crystal  symmetry  theory  result
Ta₃Pd intermetallic  #65  r2SCAN  minimum Ta–Pd interatomic distance 2.75 Å; shortest Ta–Ta distance 2.82 Å
Ag₃SiP₇  #11  r2SCAN  slope of Eg versus pressure -6.4 meV/GPa; calculated volume deformation potential of the band gap aV 0.51 eV; calculated rate of change of the minimum vertical gap with the natural logarithm of volume 0.41 eV; K 79.8 GPa
lanthanum palladium antimonide LaPdSb  #186  r²SCAN+rVV10  N(EF) with SOC 0.13 per eV per atom
V3SbO9  Cc  r²SCAN shifted to the HSE06 gap  refractive index in the long-wavelength limit 2.08; high-frequency dielectric constant 4.32; 589 nm refractive index 2.20; long-wavelength birefringence 0.091; birefringence value (Δn) at λ = 589 nm 0.131; Vd 11
potassium silver fluoride K₂Ag₃F₈  #123  r2SCAN  minimum Ag–F interatomic distance 2.08 Å; minimum K–F interatomic distance 2.85 Å
Nb₂W₅Mo₅ intermetallic  #12  r2SCAN  hyperbolic bandwidth 0.00 eV; absorptive part ε2 of the interband dielectric function averaged from 800 to 2500 nm 30
thallium lutetium selenide TlLuSe₂  #166  r²SCAN+rVV10  average electron effective mass 0.82 m₀
titanium indium boride Ti₂InB₂  #65  r2SCAN  CIELAB lightness 74; a* 2; CIE 1976 b* coordinate 0.00; metric chroma C*ab 2